{"compound": "amorphous InGaZnO_x (In/Ga/Zn molar ratio 4/2/3)", "system": "In atom (bonded to 6 O at 2.13 to 2.27 Å), quenched sample no. 1, free of defects", "method": "LAK on r2SCAN geometries", "remark": "such values missed their lab check, which had only other elements; a learned potential made the glass", "C_Q (e²qQ/h) of ¹¹⁵In [MHz]": -118}